Simulation summary

* Cr3TeI6Cl [P3m1]: hybrid DFT (HSE06) calculated layer band gap 1.65 eV